Formula & Space group & Theory & net spin moment [μB/atom] \\
\hline
MgCdGeSe$_{4}$ & Imma & r2SCAN & 0.0 \\
SnGeO$_{3}$ & R$\bar{3}$ & r2SCAN & 0.0 \\
Cd$_{3}$SCl$_{4}$ & R3m & r2SCAN+D4 & 0.0 \\
Hf$_{3}$SbTe$_{3}$ & P6$_{3}$/m & PBEsol & 0.0 \\
KAcO$_{2}$ & P6$_{3}$/mmc & PBEsol & 0.0 \\
Rh$_{3}$ZnAl$_{2}$ & P$\bar{3}$m1 & r2SCAN & 0.0 \\
NaHf2N3 & Immm & PBEsol & 0.0 \\
Pt$_{3}$Cd$_{2}$Zn & P4/mmm & r2SCAN & 0.0 \\